First-principles data

Calculations on monoclinic CoCrCu2O4 (C2/m) (ε_biax = +1.2% in the (001) plane) with PBEsol yield a lattice constant a of 4.949 Å, a unit cell dimension b of 2.921 Å, a unit-cell edge length c of 11.28 Å, a mass per unit volume of 6.149 g/cm^3, an average nearest-neighbor distance of 1.855 Å and a shortest center-to-vertex distance in the O coordination polyhedron of 1.824 Å.
Calculations on VCr2 (I4/mmm) with PBEsol yield an electronic DOS in a window of about ±0.2 eV centered on the Fermi energy of 0.490 states/eV per atom, an average Fermi velocity of 5.613 10⁵ m/s, an isotropic shear modulus μ (Hill approximation) of 112.4 GPa, a VRH-averaged elastic modulus E of 294.2 GPa, an elastic constant C11 of 487.5 GPa and an elastic constant C12 of 138.2 GPa.
Calculations on tetragonal AlNiZn (P4_2/mmc) with AM05 yield an atomic volume of 14.6 Å^3/atom.
Calculations on CaIrO3-type magnesium metasilicate with HSE06 yield a formation energy of -2.68 eV/atom. In experiments on MgSiO3 (phase not stated), the formation enthalpy is -369.89 kcal/mol (298.15 K).
With LDA, we obtain for monoclinic Al3AsPSb (Cm) an atomic volume of 23.4 Å^3/atom.
With r2SCAN, we obtain for Ca2SnTe3 (Immm) (+1% uniaxial strain along [010]) a lowest zone-center optical phonon frequency (negative if imaginary) of -33.37 cm^-1, an average ε∞ of 10.52 and a static refractive index n(0) averaged over directions of 3.243.
With LDA, we obtain for tetragonal ordered Si0.125Ge0.875 (P-4m2) (at 8 GPa) a computed direct band gap of 0.380 eV.
Calculations on orthorhombic AsNbS (Immm) (-1.5% axial strain in the [001] direction) with PBEsol+DMFT yield a largest paramagnetic-state d-shell local moment at long times of 0.201 μB, a maximum instantaneous local moment of a d shell of 1.685 μB and a quasiparticle mass enhancement of 1.131.
With DD-r2SCANH, we obtain for tetragonal Al7NP6 (I-4m2) (in the unit cell of Ga7NP6) a computed direct band gap of 2.495 eV.
Calculations on TlPF6 (R-3) with HSE06 yield an elastic constant C13 of 7.96 GPa, an elastic constant C33 of 28.00 GPa, an elastic constant C44 of 3.97 GPa, a Poisson's ratio from the Hill-averaged bulk and shear moduli of 0.322, a polycrystalline longitudinal sound velocity of 2.037 km s⁻¹ and a transverse elastic wave velocity in the polycrystal of 1.044 km s⁻¹.
Calculations on cubic AgSn2 (Fm-3m) (+1.6% biaxial (111) strain at constant perpendicular cell length) with r2SCAN (remark: without LO-TO splitting) yield a top zone-centre optical mode of 108 cm^-1.
With r2SCAN+SOC, we obtain for monoclinic La2LuO6Sc (P2_1/c) an enthalpy of mixing ΔH_mix from the Pnma end members LaLuO3 and LaScO3 of 5.897 meV atom⁻¹.